First-principles data

Task: estimate the r2SCAN+rVV10 result for TlOBr (space group Pmmn, No. 59).
Answer: electron band mass 0.21 m₀

Task: estimate the r2SCAN result for PbAlIO6 (space group P312, No. 149).
Answer: crystal density 6.27 g/cm3, energy relative to competing phases -40 meV/atom and cohesive energy Ec 4.17 eV atom⁻¹

Task: estimate the r2SCAN result for SrMg4Sb2Te2 (space group P-3m1).
Answer: electron band mass 0.38 m₀

Task: estimate the PBEsol result for AgAl2 (space group I4/mmm, No. 139) (wavelength: 4000, thickness: 10).
Answer: spectrally averaged (400–700 nm) volume-normalised absorption of a small nanosphere in water 6.3 μm² per μm³, spectrally averaged (700–1350 nm) volume-normalised absorption of a small nanosphere in water 1.7 μm² per μm³ and imaginary part of the interband dielectric function averaged over 800–2500 nm 27.4

Q: What does PBEsol give for TaNb2C3 (space group P63/mmc)?
A: The formation energy per atom is -0.61 eV atom⁻¹.

Q: What does Boltzmann equation in PET-OMat, on a structure that the potential relaxed and DFT didn't give for Ho2Si2O7 (space group P21/c, No. 14) (temperature: 300)?
A: The proportion of lattice thermal conductivity due to interband phonon tunnelling at 300 K (Boltzmann transport, machine-learned interatomic potential) is 17 %, the four-phonon scattering fraction for heat-carrying phonons at 300 K (BTE, MLIP) is 2 % and the thermal-conductivity-weighted median phonon mean free path at 300 K from the BTE with a machine-learning interatomic potential is 20.1 nm.

Task: estimate the r2SCAN, of the electrons alone, at long wavelengths result for Cs3NbO4 (space group I-42m, No. 121).
Answer: optical index n 1.678 and optical anisotropy Δn 0.003

Q: What does r2SCAN+rVV10 give for NaAgAs2Te4 (space group R-3m, No. 166)?
A: The crystal density is 6.14 g/cm3, the energy relative to competing phases is 50 meV/atom and the cohesive energy Ec is 2.76 eV atom⁻¹.